Simulation summary

- Ta2O5 (010) surface (#65), 13.1 Å thick layer: GGA-PBE surface energy 0.60 J m-2
- In2SbAs (100) surface (#115), 20.4 Å thick layer: GGA-PBE surface energy 0.38 J m-2
- CaCO (100) surface (#107), 5.4 Å thick layer: PBE+D3 (remark: doubtful: it includes the strain energy of another functional's geometry) surface energy 0.63 J m-2
- boron subarsenide (B6As), (0001) surface plane, 7.9 Å thick layer: r²SCAN (remark: doubtful: it includes the strain energy of another functional's geometry) surface energy 2.71 J m-2
- wurtzite HgS (P63mc), (10-10) surface, 14.4 Å film: r2SCAN+D4 (remark: doubtful: it includes the strain energy of another functional's geometry) surface energy 0.29 J m-2
- Ga3SbAs2 (11-20) surface (#156), 8.4 Å thick layer: PET-OMat-S+D3(BJ) (machine-learned potential) surface energy 0.69 J m-2
- LiBiO3 (R-3c), (11-20) surface, 5.5 Å film: GGA-PBE surface energy 0.89 J m-2
- In3AlP4 (P3m1), (11-20) surface, 4.1 Å film: RPBE (remark: doubtful: it includes the strain energy of another functional's geometry) surface energy 0.42 J m-2